Crystal, Symmetry, System, Method, Remark, Result
CaN4WZn2, "Pmn21, No. 31", -, r²SCAN, -, Ca-projected mean phonon frequency 215 cm^-1; Zn-projected mean phonon frequency 169 cm^-1; W-projected mean phonon frequency 198 cm^-1; N-projected mean phonon frequency 531 cm^-1
Sn2SeS, Pmn21, -, r²SCAN+rVV10 and r²SCAN, -, stiffness coefficient c44 23.1 GPa; stiffness coefficient c55 36.3 GPa; stiffness coefficient c66 22.8 GPa
AlCa3Na3Sb4, "P63mc, No. 186", temperature: 300 K, r²SCAN+rVV10, -, phonon thermal conductivity in the a direction inside one 100 nm grain 0.70 W/m·K; grain-interior phonon thermal conductivity parallel to b at 100 nm grain size 0.70 W/m·K; κ_L along c in a single 100 nm grain 0.75 W/m·K
La2Zn6Ge3, P-62m, -, r²SCAN + spin-orbit coupling, "The undoped crystal's own electrons and holes change the coefficient by 10 μV/K or more up to 10²⁰ per cm³ at 300 K, up to 10²⁰ at 600 K and up to 10²¹ at 900 K, and the second set's often at heavier doping and lower temperature too. Those values, of which some even have their sign reversed, hang on the overlap, and on giving electrons and holes the same relaxation time. r2SCAN can close a real gap. HSE06 gives these bands no gap", thermoelectric power of the undoped crystal at room temperature with density-of-states scattering 11 uV/K; thermoelectric power of the undoped crystal at 600 K with density-of-states scattering 12 uV/K; thermoelectric power of the undoped crystal at 900 K with density-of-states scattering 11 uV/K